Simulation summary

transition-state theory on HSE06-D3(BJ)//r²SCAN+rVV10 with a CCSD(T) cluster correction predicts that the etch step (*O)SiF(CH3)2 + HF(g) → *OH + SiF2(CH3)2(g) (HF breaking the last Si-O back bond) on (101) surface of α-cristobalite SiO2 with a single-silanol density of 4.9 nm⁻² (simulation cell of 1.63 nm²) (remark: r2SCAN+rVV10 missed its lab check on barriers) has a log base 10 of the number of barrier crossings per second per open site from the gas at 25 °C and 1 Torr of -10.6, a log base 10 of the number of barrier crossings per second per open site from the gas at 250 °C and 1 Torr of -5.0, a log base 10 of the number of barrier crossings per second per open site from the gas at 600 °C and 1 Torr of -1.9, a base-10 logarithm of the first-order rate constant in s⁻¹ for reaction of the adsorbed reactant at 25 °C of -9.8, a base-10 logarithm of the first-order rate constant in s⁻¹ for reaction of the adsorbed reactant at 250 °C of 0.0 and a base-10 logarithm of the first-order rate constant in s⁻¹ for reaction of the adsorbed reactant at 600 °C of 5.3.
transition-state theory on rev-vdW-DF2//r²SCAN+rVV10 predicts that the reaction Si2Cl6(g) → Si2Cl5* + Cl* (dissociative adsorption) at the two atoms of one dimer (bare Ge and bare Ge) on Ge(001)-(2×1) with all other surface sites capped by H (A = 2.56 nm² per surface cell) (remark: r2SCAN+rVV10 missed its lab check on barriers; a barrierless path may exist) has a decadic logarithm of the rate per available site in 1/s, from the gas phase over the barrier, at 1 Torr and 300 °C of -0.2, a decadic logarithm of the rate per available site in 1/s, from the gas phase over the barrier, at 1 Torr and 400 °C of -0.1, a decadic logarithm of the rate per available site in 1/s, from the gas phase over the barrier, at 1 Torr and 500 °C of 0.0, a log₁₀ of the first-order rate constant for reaction from the adsorbed state, in s⁻¹, at 300 °C of 8.2, a log₁₀ of the first-order rate constant for reaction from the adsorbed state, in s⁻¹, at 400 °C of 8.8 and a log₁₀ of the first-order rate constant for reaction from the adsorbed state, in s⁻¹, at 500 °C of 9.2.